Calculated properties

At the GW (G₀W₀@PBE) level, KCoO2 in R-3m shows a computed lowest direct bandgap of 1.972 eV.